r²SCAN gives the (110) surface of ordered Ta0.5Nb0.5Tc [No. 225] a work function of 4.61 eV.
r²SCAN predicts that the (10-10) surface of H6 Li2 Nb1 [No. 189] has a work function of 2.57 eV.
r²SCAN predicts that Cu1 Hf1 Sn1 [No. 186] has a volume of 18.3 Å³/atom.
AFQMC on cohesion (with the RPA's size correction) gives Bi1 Ca2 Ga1 O6 [No. 146] a cohesive energy by AFQMC of 4.73 eV per atom and a share of the cohesive energy that comes from correlation of 45 %.
QSGW predicts that Cl1 K3 Te1 [No. 11] has a computed band gap of 4.25 eV.
derived from the RPA on the spins' coupling (on r2SCAN+U's orbitals) gives O12 Sb4 V1 [No. 1] (remark: too small to rank the orders) a lead of the best antiparallel order over parallel spins by the RPA of 0.0 meV per magnetic atom.
r²SCAN gives Er2 Fe3 Ga1 [No. 166] a density of 9.52 g/cm³, an energy above competing phases of 74 meV/atom and a states at Fermi level of 0.64 per eV per atom.
r²SCAN gives Co2 Ge2 La1 [No. 139] a density of 7.69 g/cm³, an energy above competing phases of -13 meV/atom, a cohesive energy of 4.75 eV/atom and a states at Fermi level of 0.64 per eV per atom.
r²SCAN predicts that LuPtIn [P-62m] has a bulk modulus of 118 GPa.
derived from the RPA on the spins' coupling (on r2SCAN+U's orbitals) predicts that Cu1 F6 Pb1 [No. 2] (remark: too small to rank the orders) has a lead of the best antiparallel order over parallel spins by the RPA of 0.2 meV per magnetic atom.
r2SCAN+rVV10 gives O4 V1 Zn2 [No. 74] a volume of 10.4 Å³/atom.
r2SCAN, quasi-harmonic to first order gives B1 Ca1 H1 O3 [No. 14] a mean linear thermal expansion at 300 K by r2SCAN of 9.5 10⁻⁶/K, a mean linear thermal expansion from 300 to 1000 K by r2SCAN of 11.5 10⁻⁶/K, a mean Grüneisen parameter at 300 K by r2SCAN of 0.91 and a thermal pressure coefficient at 300 K by r2SCAN of 2.01 MPa/K.